DFT results

When a scandium–tantalum defect pair (Sc_Hf–Ta_Hf) in polar orthorhombic hafnium oxide in Pca2_1 (charge -1, spin 1/2, about C1 symmetry, nucleus: Hf with 7 O at 2.04 to 2.25 Å, 3.51 Å from the atom with the most spin) is calculated with HSE06 (remark: hardly checked against measurements for such a metal; the electron may be partly the host's own; the isotropic part lacks core polarization), the ¹⁷⁷Hf A-tensor eigenvalue of smallest magnitude is 8.68 MHz, the ¹⁷⁷Hf principal hyperfine coupling constant (middle by magnitude) is 9.34 MHz and the ¹⁷⁷Hf HFC principal value Aii (greatest in magnitude) is 9.75 MHz.
When SiMe3Cl adsorbed on α-quartz SiO2(0001) with 9.7 F per nm² (coverage 0.70 per nm², intact) is calculated with RPBE-D3//r2SCAN+rVV10 (remark: not checked against measurements), the energy of adsorption, negative when adsorption is favorable is -0.28 eV.